## pristine RuAl(110), O atom (bonded to C) of intact adsorbed Co(CO)3(NO), coverage 1.00 per nm²
r2SCAN ΔSCF on r2SCAN+rVV10 geometries results
remark: its lab check passed, but had no case like this; at best metastable, as a reacted form is lower; a charge-transfer final state, so the main line may lie higher
Fermi-referenced O 1s XPS binding energy calibrated to a single measured peak: 532.45 eV

## OH-terminated m-ZrO$_{2}$($\bar{1}$11) (4.5 bridging OH nm⁻²), surface O atom (bonded to 3 Zr, and to Zr of the adsorbate; 0.9 Å below the adsorbate-free surface's top heavy atom) beside the adsorbed product of the step O-H* + Zr(NEtMe)4 → O-Zr(NEtMe)3* + HNEtMe, coverage 0.75 per nm²
HSE06 ΔSCF on r2SCAN+rVV10 geometries results
remark: its lab check passed, but had no case like this; the product may have lower forms
BE(O 1s) relative to E$_{vac}$ of the surface prior to adsorption (single-line experimental calibration): 534.53 eV
oxygen 1s core-electron binding energy shift (ΔCEBE) from the same level in the substrate: -0.10 eV

## (101) surface of α-cristobalite SiO$_{2}$ with a single-silanol density of 4.9 nm⁻², surface O atom (bonded to H, and to F of the adsorbate; accepting an H bond from O, donating an H bond to O; 1.0 Å above the adsorbate-free surface's top heavy atom) beside reacted F2 (split into F (on Si) and FHO (with OH from the slab, with no bond to the surface)), coverage 0.61 per nm²
HSE06 ΔSCF on r2SCAN+rVV10 geometries results
remark: its lab check passed, but had no case like this; other products may be lower; less sure, as electrons probably drifted into a level that the hole pulls down
BE(O 1s) relative to E$_{vac}$ of the surface prior to adsorption (single-line experimental calibration): 540.85 eV
oxygen 1s core-electron binding energy shift (ΔCEBE) from the same level in the substrate: 2.90 eV

## a-HfO$_{2}$ with OH coverage of 6.7 nm⁻², surface O atom (bonded to H and Hf, and to Hf of the adsorbate; 0.1 Å above the adsorbate-free surface's top heavy atom) beside reacted HfCp(NMe2)3 (split into C9H17HfN2 (on O) and C2H7N (with H from the slab, with no bond to the surface)), coverage 0.84 per nm²
r2SCAN ΔSCF on r2SCAN+rVV10 geometries results
remark: its lab check passed, but had no case like this; one small patch, and a learned potential made the glass; other products may be lower
BE(O 1s) relative to E$_{vac}$ of the surface prior to adsorption (single-line experimental calibration): 536.06 eV
oxygen 1s core-electron binding energy shift (ΔCEBE) from the same level in the substrate: 1.71 eV
initial-state component of the O 1s binding energy shift with respect to the substrate line: 0.71 eV
final-state contribution to the O 1s core-level shift relative to the substrate peak: 1.00 eV

## a-Al$_{2}$O$_{3}$ with OH coverage of 7.2 nm⁻², surface O atom (bonded to 3 Al, and to Ti of the adsorbate; 2.2 Å below the adsorbate-free surface's top heavy atom) beside intact adsorbed Ti(OMe)4, coverage 0.90 per nm²
PBEsol ΔSCF on r2SCAN+rVV10 geometries results
remark: its lab check passed, but had no case like this; one small patch, and a learned potential made the glass; the surface is metastable, as it has a lower form
BE(O 1s) relative to E$_{vac}$ of the surface prior to adsorption (single-line experimental calibration): 536.75 eV
oxygen 1s core-electron binding energy shift (ΔCEBE) from the same level in the substrate: 0.71 eV

## Ru(0001)-(2×2) with 0.25 ML of O in hcp sites, surface O atom (bonded to H and 2 Ru; donating an H bond to O; 0.5 Å above the adsorbate-free surface's top heavy atom) beside reacted MeSO3H (split into CH3O3S (on Ru) and H (on O)), coverage 0.99 per nm²
r2SCAN ΔSCF on r2SCAN+rVV10 geometries results
remark: its lab check passed, but had no case like this; other products may be lower
Fermi-referenced O 1s XPS binding energy calibrated to a single measured peak: 530.61 eV

## a-InGaZnO$_{4}$ with OH coverage of 6.9 nm⁻², surface O atom (bonded to H and In, and to Al of the adsorbate; 0.4 Å above the adsorbate-free surface's top heavy atom) beside the adsorbed product of the step O-H* + AlMe3 → O-AlMe2* + CH4, coverage 0.86 per nm²
HSE06 ΔSCF on r2SCAN+rVV10 geometries results
remark: its lab check passed, but had no case like this; one small patch, and a learned potential made the glass; the surface is metastable, as it has a lower form; the product may have lower forms
BE(O 1s) relative to E$_{vac}$ of the surface prior to adsorption (single-line experimental calibration): 536.83 eV
oxygen 1s core-electron binding energy shift (ΔCEBE) from the same level in the substrate: 2.29 eV

## (001)-oriented anatase TiO$_{2}$ after surface hydroxylation (4.7 × 10¹⁴ terminal OH groups/cm²), O atom (in ClMoO2; bonded to Mo, and to Ti of the surface) of the adsorbed product of the step O-H* + MoO2Cl2 → O-MoO2Cl* + HCl, coverage 0.78 per nm²
r2SCAN ΔSCF on r2SCAN+rVV10 geometries results
remark: its lab check passed, but had no case like this; the real surface's full reconstruction is left out; the product may have lower forms
BE(O 1s) relative to E$_{vac}$ of the surface prior to adsorption (single-line experimental calibration): 536.19 eV
oxygen 1s core-electron binding energy shift (ΔCEBE) from the same level in the substrate: 0.54 eV
initial-state component of the O 1s binding energy shift with respect to the substrate line: 0.32 eV
final-state contribution to the O 1s core-level shift relative to the substrate peak: 0.22 eV

## Si(111) surface with each topmost Si atom capped by one OH, surface O atom (bonded to H and Si, and to Hf of the adsorbate; 0.1 Å below the adsorbate-free surface's top heavy atom; one of 2 alike) beside the adsorbed product of the step O-H* + HfCl4 → O-HfCl3* + HCl, coverage 0.87 per nm²
PBEsol ΔSCF on r2SCAN+rVV10 geometries results
remark: its lab check passed, but had no case like this; an idealized termination; the product may have lower forms
BE(O 1s) relative to E$_{vac}$ of the surface prior to adsorption (single-line experimental calibration): 537.10 eV

## pristine tungsten (110) substrate, O atom (bonded to C and Hf, and to W of the surface; one of 3 alike) of intact adsorbed Hf(OMe)4, coverage 0.88 per nm²
RPBE ΔSCF on r2SCAN+rVV10 geometries results
remark: its lab check passed, but had no case like this
Fermi-referenced O 1s XPS binding energy calibrated to a single measured peak: 531.70 eV

## Mo(110), with half a layer of O in threefold hollows (2×1), surface O atom (bonded to 3 Mo, and to Mo of the adsorbate; level with the adsorbate-free surface's top heavy atom; one of 2 alike) beside reacted MoOCl4 (split into Cl3MoO (on Mo and O) and Cl (on Mo)), coverage 0.89 per nm²
RPBE ΔSCF on r2SCAN+rVV10 geometries results
remark: its lab check passed, but had no case like this; other products may be lower
Fermi-referenced O 1s XPS binding energy calibrated to a single measured peak: 530.41 eV

## bare bixbyite Y2O3(111), surface O atom (bonded to 3 Y; 0.3 Å below the surface's top heavy atom; one of 12 alike)
HSE06 ΔSCF on r2SCAN+rVV10 geometries results
remark: its lab check passed, but had no case like this
vacuum-referenced O 1s core-level binding energy calibrated against one experimental peak: 533.01 eV
oxygen 1s core-electron binding energy shift (ΔCEBE) from the same level in the substrate: -0.74 eV

## HfO$_{2}$ layer on the (110) surface of GaAs, mean line of the regular O atoms inside the amorphous HfO2 in a stack
r2SCAN ΔSCF on HSE06 geometries results
remark: one small model of the interface
E$_{B}$(O 1s) vs. GaAs VBM, calibrated on one measured line: 530.95 eV

## Ir(111), with a quarter layer of O in fcc hollows (2×2), O atom (bonded to 2 O) of intact adsorbed O3, coverage 0.98 per nm²
PBEsol ΔSCF on r2SCAN+rVV10 geometries results
remark: at best metastable, as a reacted form is lower
Fermi-referenced O 1s XPS binding energy calibrated to a single measured peak: 532.81 eV

## a-Al$_{2}$O$_{3}$ with Mo(110) top and bottom electrodes, O atom (bonded to 3 Al at 1.75 to 1.85 Å; 3.2 Å into the amorphous Al2O3 from the electrode's outer plane) in a stack
PBEsol ΔSCF on r2SCAN geometries results
remark: atoms' shifts narrowly missed their lab check; one small model of the interface; the stack has a lower, rebuilt form; the oxide's binding energies are probably too high
XPS binding energy of O 1s with respect to the Fermi level, calibrated to a single experimental line: 531.35 eV